We ran r2SCAN on Ba2MgGe2O7 (P-421m, No. 113) (gap: HSE06, wavelength: 193, thickness: 500) and found that its calculated Kane energy EP of the lowest direct interband transition is 0.44 eV.

We ran r2SCAN on γ-magnesium hydride and found that its calculated Kane energy EP of the lowest direct interband transition is 0.00 eV.

We ran r2SCAN+U on Y5W2O12 (C2/m) and found that its calculated Kane energy EP of the lowest direct interband transition is 0.00 eV, its calculated blueshift of the optical absorption onset from the electronic band gap is 0.23 eV, its birefringence value (Δn) at λ = 589 nm is 0.527 and its index of refraction n for 589 nm light is 2.03.

We ran r2SCAN on CuGaSnSe4 (I-4, No. 82) and found that its calculated Kane energy EP of the lowest direct interband transition is 1.49 eV.

We ran r2SCAN on Al2SnO4 (Ama2, No. 40) (gap: HSE06, wavelength: 589, thickness: 500) and found that its calculated Kane energy EP of the lowest direct interband transition is 2.32 eV.

When Cu2GaBS4 (I-4, No. 82) (gap: HSE06, wavelength: 589, thickness: 500) is calculated with r2SCAN, the calculated Kane energy EP of the lowest direct interband transition is 1.61 eV.

We ran r2SCAN+U on FeV2O6 (C2/c, No. 15) and found that its calculated Kane energy EP of the lowest direct interband transition is 0.00 eV, its calculated blueshift of the optical absorption onset from the electronic band gap is 0.06 eV, its birefringence value (Δn) at λ = 589 nm is 0.338 and its index of refraction n for 589 nm light is 2.43.

We ran r2SCAN on BaAl2Sb2O7 (R32, No. 155) (gap: HSE06, wavelength: 589, thickness: 500) and found that its calculated Kane energy EP of the lowest direct interband transition is 2.49 eV.

When Cd4BeSe5 (I-4, No. 82) is calculated with r2SCAN, the calculated Kane energy EP of the lowest direct interband transition is 10.53 eV.

We ran r2SCAN+rVV10 on Mg3ZnTe4 (P-43m) and found that its calculated Kane energy EP of the lowest direct interband transition is 8.18 eV.

When kesterite Ag2ZnGeS4 (I-4, No. 82) is calculated with r2SCAN, the calculated Kane energy EP of the lowest direct interband transition is 1.95 eV.

When ordered Sn0.5Ge0.5O2 (I41md, No. 109) is calculated with r2SCAN, the calculated Kane energy EP of the lowest direct interband transition is 0.00 eV.

We ran r2SCAN+U on double perovskite barium manganese tungstate and found that its calculated Kane energy EP of the lowest direct interband transition is 0.00 eV, its calculated blueshift of the optical absorption onset from the electronic band gap is 0.20 eV, its birefringence value (Δn) at λ = 589 nm is 0.001 and its index of refraction n for 589 nm light is 2.32.

We ran r2SCAN+rVV10 on InAlSeS2 (P61, No. 169) and found that its calculated Kane energy EP of the lowest direct interband transition is 0.86 eV.

We ran r2SCAN+rVV10 on antiperovskite Ca3SbN and found that its calculated Kane energy EP of the lowest direct interband transition is 1.69 eV.

We ran r2SCAN on AlGeO3 (P-31m, No. 162) (gap: HSE06, wavelength: 193, thickness: 500) and found that its calculated Kane energy EP of the lowest direct interband transition is 3.69 eV.